## RhIrPt [P4/nmm, No. 129], 193Ir Mössbauer spectrum
r²SCAN results
Ir isomer shift relative to Ir metal: 0.31 mm/s

## CaIr₆Al₁₂ [R3̄m, No. 166], 193Ir Mössbauer spectrum
r²SCAN results
Ir isomer shift relative to Ir metal: 0.76 mm/s

## Mg2Ir [Cmcm], 193Ir Mössbauer spectrum
r²SCAN results
Ir isomer shift relative to Ir metal: 0.06 mm/s

## MgIr₂Ga [Fm3̄m, No. 225], 193Ir Mössbauer spectrum
r²SCAN results
Ir isomer shift relative to Ir metal: -0.86 mm/s
ΔEQ(Ir): 0.00 mm/s

## La₂IrO₅ [I4/m, No. 87], 193Ir Mössbauer spectrum
r²SCAN results
Ir isomer shift relative to Ir metal: 0.78 mm/s

## Bi₆IrO₁₂ [R3̄, No. 148], 193Ir Mössbauer spectrum
r²SCAN results
Ir isomer shift relative to Ir metal: 0.39 mm/s

## VIrPd₂ [Ama2, No. 40], 193Ir Mössbauer spectrum
r²SCAN results
Ir isomer shift relative to Ir metal: 0.76 mm/s

## Sr2IrGa [R3m], 193Ir Mössbauer spectrum
r²SCAN+rVV10 results
Ir isomer shift relative to Ir metal: 1.27 mm/s

## ThIrBC [P4/nmm, No. 129], 193Ir Mössbauer spectrum
r²SCAN results
Ir isomer shift relative to Ir metal: 0.65 mm/s

## Sr₂IrCu [R3m, No. 160], 193Ir Mössbauer spectrum
r²SCAN+rVV10 results
Ir isomer shift relative to Ir metal: 1.74 mm/s

## La₄IrSe₃ [Cmmm, No. 65], 193Ir Mössbauer spectrum
r²SCAN+rVV10 results
Ir isomer shift relative to Ir metal: 3.60 mm/s

## LaRhIrSnP [P4/nmm], 193Ir Mössbauer spectrum
r²SCAN results
Ir isomer shift relative to Ir metal: -0.78 mm/s

## LaYNiIr [Amm2], 193Ir Mössbauer spectrum
r²SCAN results
Ir isomer shift relative to Ir metal: 2.36 mm/s

## CoIrTe6 [R-3], 193Ir Mössbauer spectrum
r²SCAN results
Ir isomer shift relative to Ir metal: -0.60 mm/s

## LiIrIn₂ [Fm3̄m, No. 225], 193Ir Mössbauer spectrum
r²SCAN results
Ir isomer shift relative to Ir metal: -0.27 mm/s
ΔEQ(Ir): 0.00 mm/s

## YRh2IrGa4 [R-3m], 193Ir Mössbauer spectrum
r²SCAN results
Ir isomer shift relative to Ir metal: -0.98 mm/s